compound, space group, case, functional, remark, result
"InGaZnO4 (amorphous, low density, 5.53 g/cm³)", -, "Ga atom (bonded to 4 O; 3.17 Å from the defect) at interstitial H (charge -1; as H on metal; nearest metals In at 1.9 Å, In at 2.3 Å, Ga at 3.2 Å, In at 3.2 Å and In at 3.3 Å)", DFT (r2SCAN), "such values missed their lab check; a learned potential made the glass; usually not the lowest form at this charge; the sign means little, as η is near 1", ⁷¹Ga quadrupolar coupling constant C_Q -20.5 MHz; asymmetry ηQ of the quadrupole coupling tensor 0.96
pristine TiN(100), -, "reaction [C2H3O2]* + Mo(cht)(CO)3 → [C2H3O2]Mo(cht)(CO)2* + CO (Mo(cht)(CO)3 = tricarbonyl(cycloheptatriene)molybdenum) at a full inhibitor layer of acetic acid (bound by AcOH → C2H3O2* + ½ H2; 5.6 per nm²), surface cell area 1.78 nm²", optB88-vdW//r2SCAN+rVV10, "not checked against measurements; from a constrained structure, not a true saddle", "ETS − E(separated reactants) 3.81 eV; ETS − EIS, with the adsorbed state as initial state (IS) 4.56 eV"
F/Si(100)-(2×1) with F-Si-Si-F dimers, -, "etch step F2(g) → F (on a further Si and a further Si) + F (on the site's neighbour Si), with the surface's Si-Si parted (the first reaction of F2 near the C-Si back bond of (*Si)2(*SiF)CF; C in place of the reacting Si atom), cell area 1.18 nm²", rev-vdW-DF2//r2SCAN+rVV10, r2SCAN+rVV10 missed its lab check on barriers; another bond may react more easily, E(TS) − E(adsorbed reactants) 0.03 eV; relative TS energy (separated reactants = 0) -0.07 eV; energy barrier for the reverse reaction 5.75 eV; overall energy barrier (largest rise from any state to a later one) 0.03 eV
Al3Li, #221, "antisite disorder, long-range order parameter S = 0.74, with 1 fully ordered and 0 fully disordered", r2SCAN on PBEsol geometries, -, "electronic density of states at the Fermi energy, N(EF) 0.33 states/(eV atom); ΔE per atom with respect to the ideal crystal 0.022 eV per atom"